Calculations on the orthorhombic Zr<sub>3</sub>IrS (130) surface [Cmcm, orthorhombic] (ZrIr-terminated, with 2 Zr beneath) with DFT-r2SCAN yield a surface energy γ of 1.40 J m-2.
Calculations on the rhombohedral AgCu<sub>3</sub>O<sub>2</sub> (02-21) surface [R-3m, rhombohedral] (O-terminated, with AgCu<sub>3</sub> beneath) with DFT-r2SCAN yield a surface energy γ of 0.82 J m-2.
With DFT-r2SCAN, we obtain for the (100) surface of SnV4O12 [C2] (ending in 2 O (out of 3 O) over O, O, V, V, O (out of 3 O) and O) a surface energy γ of 0.49 J m-2.
With DFT-r2SCAN, we obtain for the monoclinic Ti<sub>4</sub>Ta<sub>2</sub>C<sub>5</sub> (131) surface [C2/m, monoclinic] (Ti<sub>4</sub>Ta<sub>2</sub>C<sub>5</sub>-terminated, with Ti<sub>4</sub>Ta<sub>2</sub>C<sub>5</sub> beneath) a surface energy γ of 2.12 J m-2.
Calculations on the tetragonal CaCu<sub>2</sub>F<sub>8</sub> (101) surface [I422, tetragonal] (F-terminated, with F beneath) with DFT-r2SCAN yield a surface energy γ of 0.30 J m-2.
Calculations on the (010) surface of BaCoN3 [C2/m] (ending in BaCoN3 over BaCoN3) with DFT-r2SCAN yield a surface energy γ of 0.47 J m-2.
Calculations on the orthorhombic SrCuSn<sub>2</sub> (001) surface [Cmcm, orthorhombic] (SrCuSn<sub>2</sub>-terminated, with SrCuSn<sub>2</sub> beneath) with DFT-r2SCAN yield a surface energy γ of 0.72 J m-2.
With DFT-r2SCAN, we obtain for the cubic LiSbF<sub>4</sub> (210) surface [P2<sub>1</sub>3, cubic] (terminated by F (out of SbF<sub>2</sub>), with Sb, F, SbF (out of SbF<sub>2</sub>) and Li beneath) a surface energy γ of 0.33 J m-2.
With DFT-r2SCAN, we obtain for the monoclinic WSiO<sub>5</sub> (110) surface [C2/c, monoclinic] (Si-terminated, with 2 O beneath) a surface energy γ of 0.98 J m-2.
Calculations on the (001) surface of TbO(OH) [P21/m] (ending in O over H) with DFT-r2SCAN yield a surface energy γ of 0.46 J m-2.
Calculations on the orthorhombic Sr<sub>2</sub>WO<sub>5</sub> (001) surface [Pnma, orthorhombic] (Sr-terminated, with O beneath) with DFT-r2SCAN yield a surface energy γ of 0.69 J m-2.
With r2SCAN+U, we obtain for the monoclinic Ni<sub>5</sub>O<sub>8</sub> (100) surface [C2/m, monoclinic] (Ni-terminated, with 4 O beneath) a surface energy γ of 0.79 J m-2.
With DFT-r2SCAN, we obtain for the (110) surface of Ti3Cu4 [I4/mmm] (ending in Ti3Cu4 over Ti3Cu4) a surface energy γ of 1.96 J m-2.
Calculations on the tetragonal LaPd<sub>4</sub>Pt<sub>2</sub> (100) surface [I4/mmm, tetragonal] (terminated by 2 Pd, with LaPt<sub>2</sub> beneath) with DFT-r2SCAN yield a surface energy γ of 1.67 J m-2.
Calculations on the (111) surface of Ca5CoO6 [C2/m] (ending in Ca2O2 over CaCoO2) with r2SCAN+U yield a surface energy γ of 1.11 J m-2.
Calculations on the tetragonal Th<sub>3</sub>Si<sub>2</sub> (201) surface [P4/mbm, tetragonal] (Si-terminated, with Th beneath) with DFT-r2SCAN yield a surface energy γ of 1.31 J m-2.
With DFT-r2SCAN, we obtain for the orthorhombic Mg<sub>2</sub>Au (100) surface [Pnma, orthorhombic] (Mg-terminated, with Mg beneath) a surface energy γ of 0.98 J m-2.
With DFT-r2SCAN, we obtain for the (100) surface of L10 CoPt [P4/mmm] (ending in half a plane of Co over Pt) a surface energy γ of 2.20 J m-2.
Calculations on a (110)-oriented surface of triclinic LaNiO<sub>2</sub>(O<sub>2</sub>) [P-1, triclinic] (O-terminated, with O and LaNi beneath) with r2SCAN+U yield a surface energy γ of 0.56 J m-2.
With r2SCAN+U, we obtain for the hexagonal Fe<sub>2</sub>BP<sub>3</sub>O<sub>12</sub> (0001) surface [P6<sub>3</sub>/m, hexagonal] (Fe-terminated, with 3 O beneath) a surface energy γ of 0.84 J m-2.
Calculations on the monoclinic FeGe<sub>2</sub> (001) surface [C2/m, monoclinic] (Ge-terminated, with Fe beneath) with DFT-r2SCAN yield a surface energy γ of 1.21 J m-2.
With DFT-r2SCAN, we obtain for the (100) surface of BaAu2Al [Pnma] (ending in Al over Ba) a surface energy γ of 0.96 J m-2.
Calculations on the orthorhombic Y<sub>2</sub>GaTe (111) surface [Cmcm, orthorhombic] (YGa-terminated, with Y beneath) with r2SCAN+rVV10 yield a surface energy γ of 0.94 J m-2.
Calculations on the rhombohedral BaIrF<sub>6</sub> (11-20) surface [R-3, rhombohedral] (F-terminated, with F, F and BaIr beneath) with DFT-r2SCAN yield a surface energy γ of 0.27 J m-2.